Computed values

At the DFT-r2SCAN level, NiRhPtZn [I-4m2] (remark: metallic, and in good metals electrons carry most of the heat) shows a bulk/shear modulus ratio of 2.90, a longitudinal acoustic velocity of 4.85 km s⁻¹, a sound velocity v_T (shear mode) of 2.36 km s⁻¹, a Debye sound velocity v_D of 2.65 km s⁻¹, a Debye temperature of 333 K and a glass limit of κ_lat of 0.95 W m-1 K-1.